Computed values

Compound & Symmetry & Method & Total (electronic + ionic) dielectric constant & experiment \\
\hline
K3As4OBr2Cl4F7 & No. 1 & HSE06 & 9.4 & - \\
LiH & No. 194 & r2SCAN & 10.0 & LiH (Fm-3m): static permittivity 12.9 (298 K, lithium-7 isotope) \\
AcSbSe3 & No. 14 & r2SCANh & 17.7 & - \\
PbBrCl & No. 62 & r2SCAN & 53.8 & - \\
Bi2Ti2O7 & P21 & r2SCANh & 66.1 & Bi2Ti2O7 (Fd-3m): static permittivity 104 \\
CeHf7O16 & No. 1 & HSE06 & 23.3 & - \\
monoclinic FeNbO4 & No. 13 & r2SCAN+U, with HSE06's ε∞ & 29.4 & - \\
AgCl & No. 194 & r2SCAN & 8.8 & AgCl (Fm-3m): static permittivity 11.2 (298 K) \\
La2ScAlO6 & No. 148 & r2SCAN & 31.5 & - \\
Na3SnCl7 & No. 8 & r2SCAN+rVV10 & 4.8 & - \\
CuMo2O7 & No. 13 & r2SCAN+U, with HSE06's ε∞ & 10.4 & - \\
ScGaTi2NbSbO12 & No. 8 & r2SCAN & 34.8 & - \\